{"formula": "NaZnGa3GeTe4", "sg": "P213", "xc": "HSE06", "calculated band gap [eV]": 1.38}
{"formula": "NaHf2N3", "sg": "P-3m1", "xc": "r2SCAN", "calculated band gap [eV]": 2.33}
{"formula": "TaMo5HTe8", "sg": "P31", "xc": "r2SCAN", "G-modulus [GPa]": 18, "modulus of elasticity [GPa]": 46}
{"formula": "CdAl12Sn5O24", "sg": "Pm", "case": "(010) surface", "xc": "r2SCAN", "surface energy γ [J m-2]": 0.95}